Calculated properties

* cubic Na₄MoSe₅ in P2₁3, nonmagnetic calculation: r²SCAN volume 27 Å³/atom
* monoclinic La₂GeTe₄ in Cc: r2SCAN+rVV10 formation energy -1.4 eV/atom
* triclinic Tc₅RuSb in P1̄: r²SCAN density 10.09 g/cm³, energy above competing phases 100 meV/atom, cohesive energy 5.71 eV/atom, states at Fermi level 0.71 per eV per atom
* tetragonal Li₄Mn₈Fe₃AlO₁₆ in P4̄m2: r2SCAN+U shear modulus 33 GPa, Young's modulus 90 GPa